{"compound": "amorphous form of InGaZnO4", "system": "O atom (of a hydroxyl; neighbours Zn at 1.99 Å (which has 5 O), Ga at 2.01 Å (5 O), Zn at 2.25 Å (4 O); H at 0.989 Å; 0.99 Å from the defect) at interstitial H (charge +1; as a hydroxyl; nearest metals Ga at 2.5 Å, Zn at 2.5 Å, Zn at 2.7 Å, Ga at 2.7 Å and Ga at 2.8 Å)", "method": "LAK with a full core hole on r2SCAN geometries", "remark": "such values missed their lab check; a learned potential made the glass; includes a lasting rearrangement of the glass", "shift of the onset of the O K-edge absorption (relative to the same atom without the defect) [eV]": 1.86, "shift of the centroid of the O K-edge absorption (relative to the same atom without the defect) [eV]": 0.92}